Simulation summary

1. GaAs, Sn_Ga-v_As associate, most favourable atomic arrangement for each defect charge: DD-r²SCAN relaxation volume of the defect with charge 0 -7.4 Å^3, min. slope of formation energy vs. (001) biaxial tensile strain across orientational variants of the defect, charge 0 -22 meV/%, maximum dE_f/dε over defect orientations for biaxial tensile strain in the (001) plane, charge state 0 163 meV/%, strain sensitivity of the defect formation energy under [110] uniaxial tensile stress, signed minimum over orientations (q = 0) -25 meV/%, highest slope of formation energy vs. tensile strain among defect orientations, uniaxial stress along [110], charge 0 128 meV/%
2. alpha-quartz SiO₂, C_O-C_Si associate, most favourable atomic arrangement for each defect charge: hybrid DFT (HSE06) (remark: not checked against measurements) relaxation volume at charge +2, Fermi level at the top of the valence band -36.0 Å^3, charge-state +2 relaxation volume, Fermi level pinned to the conduction band edge -2.3 Å^3, strain derivative of the defect formation energy, dE_f/dε, for biaxial tension in the (001) plane, q = +2, EF at the VBM 223 meV/%, minimum ∂E_form/∂ε over orientations, uniaxial tension along [100] with lateral relaxation, charge state +2, Fermi level at Ev 53 meV/%, strain coefficient of the formation energy (tension positive) for uniaxial loading along [100] with free lateral relaxation, most positive over orientations, charge +2, Fermi level at EV 183 meV/%